Computed values

formula & symmetry & system & method & remark & result \\
\hline
Cd$_2$SiTe$_4$ & I$\bar{4}$2m & - & PET-MAD-S 1.6+D3(BJ) (machine-learned potential) & - & formation energy -0.33 eV/atom \\
Ti2CO & P4/mmm & - & r2SCAN & - & formation energy -1.90 eV/atom \\
Al$_2$BiSbTe$_4$ & P2/m & - & HSEsol & without LO-TO splitting & ω$_{max}$(Γ) 255 cm^-1 \\
In$_3$GaSbPAs$_2$ & Cm & - & PET-MAD-S 1.6 (machine-learned potential) & without LO-TO splitting & ω$_{max}$(Γ) 308 cm^-1 \\
Ga$_4$N$_3$As & P3m1 & - & rVV10 & - & average DOS within approximately ±0.2 eV of the Fermi level 0.111 states/eV per atom \\
Ca$_3$Cd$_2$Cu$_2$As$_4$ & P$\bar{3}$m1 & with the lattice vectors of Ca$_3$Mg$_2$Cu$_2$As$_4$ & r2SCAN & without LO-TO splitting & ω$_{max}$(Γ) 247 cm^-1 \\
Y$_2$ScInN$_4$ & P4/mmm & - & MACE-MPA-0 (machine-learned potential) & without LO-TO splitting & ω$_{max}$(Γ) 468 cm^-1 \\
ZrSnO$_4$ & I4$_1$/amd & - & BEEF-vdW & without LO-TO splitting & ω$_{max}$(Γ) 795 cm^-1 \\
CaZnAgIn & F$\bar{4}$3m & with the lattice vectors of CaAuAgIn & optB86b-vdW & - & average DOS within approximately ±0.2 eV of the Fermi level 0.346 states/eV per atom; average Fermi velocity 8.731 10⁵ m/s \\
ScPdSn & F$\bar{4}$3m & - & r2SCAN & - & crystal density 6.938 g/cc; avg. NN distance r$_{NN}$ 2.759 Å; a-axis length 6.371 Å; average Pd-site bond length (8 nearest neighbors) 2.759 Å \\
ZnRhF$_6$ & R$\bar{3}$ & under biaxial strain of +2.4% in the (0001) plane & HISS & - & net magnetic moment μ 0.12 Bohr magnetons per atom \\
Cd4Be2STe5 & P3m1 & - & r2SCAN-L & - & V/N 29.7 Å³/atom \\
NaGeSb & P63mc & +2% biaxial strain in the (0001) plane & HSE06 & - & calculated E$_{gap}$ 0.25 eV \\
Rb$_2$Li$_2$MgZnSe$_4$ & C222 & - & r2SCAN & - & formation energy -1.38 eV/atom \\
Ca$_2$HgNP & P4/mmm & - & r2SCAN & - & bulk modulus 73 GPa \\
RuCuZn$_2$ & Fm$\bar{3}$m & - & r2SCAN & - & average DOS within approximately ±0.2 eV of the Fermi level 0.281 states/eV per atom; average Fermi velocity 6.489 10⁵ m/s; ħω_p (directional average) 5.103 eV; directionally averaged resistivity–mean free path product 13.64 10⁻¹⁶ Ω m² \\